Task: estimate the SCAN result for BeAl14SiC12 (space group Cm).
Answer: energy of formation -0.20 eV per atom

Q: What does SCAN give for Ba4Sb2O (space group Pcca)?
A: The energy of formation is -1.65 eV per atom.

Q: What does r2SCAN meta-GGA give for CaSmSi2 (space group Pmmn, orthorhombic)?
A: The energy of formation is -0.74 eV per atom.

Q: What does GGA-PBEsol give for Hf2Ni2Sn (space group P4_2/mnm, tetragonal)?
A: The energy of formation is -0.61 eV per atom.

Task: estimate the r2SCAN meta-GGA result for CaPaSb2 (space group P4/mmm, tetragonal).
Answer: energy of formation -0.92 eV per atom

Q: What does r2SCAN meta-GGA give for Cs3GaCrN4 (space group Pnna, orthorhombic)?
A: The energy of formation is -0.35 eV per atom.

Task: estimate the r2SCAN+U result for NiCo3O4 (space group Pm-3m, cubic).
Answer: energy of formation -1.23 eV per atom

Q: What does r2SCAN meta-GGA give for LiNb6O12 (space group P-1, triclinic)?
A: The energy of formation is -2.69 eV per atom.

Task: estimate the r2SCAN meta-GGA result for YCu3Ti4O12 (space group Im-3, cubic).
Answer: energy of formation -2.66 eV per atom

Q: What does r2SCAN meta-GGA give for Zr3Ti6SbO20 (space group P1, triclinic)?
A: The energy of formation is -3.25 eV per atom.

Q: What does r2SCAN+rVV10 give for Re3As7 (space group Im-3m, cubic) (treated as non-magnetic)?
A: The energy of formation is -0.11 eV per atom.
In experiments on Re3As7 (Im-3m), the formation enthalpy is -95.395 kJ/mol (single crystal, 298.15 K).

Task: estimate the r2SCANh result for Ca23TiW7PoO48 (space group P-1, triclinic).
Answer: energy of formation -2.98 eV per atom